Crystal & Space group & Case & Theory & Remark & Result \\
\hline
MoC & #187 & Si diffusion by exchange with a vacancy, C sublattice, paired with V_C, rich limits at the elemental references or the onset of spontaneous vacancy formation, other compounds not considered & optB86b-vdW on r2SCAN geometries & the same calculation in r2SCAN missed its lab check; diffusion in real samples may be far faster & activation energy for diffusion including vacancy formation in the molybdenum-rich limit 3.89 eV; activation energy for diffusion including vacancy formation in the carbon-rich limit 4.34 eV \\
gaseous HCN & - & name: hydrogen cyanide & binary-encounter-Bethe (BEB) theory on G0W0 levels//ωB97X-D3(BJ) & not checked against measurements & total electron impact ionisation cross-section at 200 eV 2.96 Å²; total electron impact ionisation cross-section at 500 eV 1.79 Å²; total electron impact ionisation cross-section at 1000 eV 1.10 Å² \\
alpha-Al$_{2}$O$_{3}$ & - & nearest-neighbor C$_{O}$–V$_{O}$ pair, μ$_{tot}$(q = +2) = 0 μB, μ$_{tot}$(q = +1) = 1 μB, q = +1 in a metastable atomic configuration & HISS & it has rearranged away from the named sites; a lower electronic state was found; such values missed their lab check & lattice relaxation energy in charge state +2, starting from the relaxed structure of charge state +1 2.18 eV; Huang–Rhys factor on the q = +2 potential energy surface, starting from the q = +1 structure 37; accepting-mode phonon energy ħΩ for charge state +2, along the +2/+1 configuration coordinate 54 meV; lattice relaxation energy in charge state +1, starting from the relaxed structure of charge state +2 3.39 eV; Huang–Rhys factor on the q = +1 potential energy surface, starting from the q = +2 structure 62; accepting-mode phonon energy ħΩ for charge state +1, along the +2/+1 configuration coordinate 51 meV \\
iron at the coincidence-lattice interface of molybdenum (110) with the oxygen-terminated (0001) face of α-quartz SiO$_{2}$ & - & solute on an Mo site 0.8 Å from the interface, one per 1.19 nm², 17:6 cell match, 4.7° rotation, SiO$_{2}$ strain -0.9% and -4.3% & r2SCAN & not checked against measurements; an idealized interface, with no sites tried inside the SiO2; the partner has distorted & segregation energy relative to a substitutional site in bulk Mo (negative = favorable segregation) -0.26 eV \\
InAs (F-43m) at 6.25% Ca occupancy of the In site (1.1×10²¹ Ca atoms per cm³) & - & periodic impurity array (q = 0), undoped r2SCAN+rVV10 latt. params., w/o SOC & TASK on r2SCAN geometries & not checked against measurements & dopant scattering strength for holes 0.26 eV from the band edge at scattering vector 0.73 Å⁻¹, as rms matrix element times cell volume 33 eV Å³ \\
the Σ73 (11 -3 4)[11-2] symmetric tilt grain boundary in bcc Ta & - & - & PBEsol + SOC + Landauer transport & the same calculation in r2SCAN missed its lab check; may include another fault beside the boundary; a lower structure may exist; may depend on the cell's size & resistance-area product 0.900 fΩ m²; mean probability of electron backscattering at the interface 61.6 %; areal Landauer conductance 0.6843 ×10¹⁵ S/m² \\
cubic Y$_{2}$O$_{3}$ & #206 & Hf$_{Y}$, yttrium site having 6 oxygen neighbours, mean distance 2.28 Å, excess of spin-up over spin-down worth 0 μB at charge +1 and 1 μB at charge 0, charge +1 relaxed to a metastable form & HISS + one-dimensional multiphonon theory with HSE06 coupling & from an extrapolated curve; such values missed their lab check badly, and real capture can be far faster & direct nonradiative multiphonon electron capture cross section at T = 300 K, initial charge state +1 1.5e-14 cm² \\
HfSi$_{2}$ & #63 & C49 structure with c < a < b, stretched along [100], all other stresses fully relaxed & r2SCAN & past the first instability in r2SCAN & energy relative to the unstrained structure at 25% tensile strain 397.0 meV/atom \\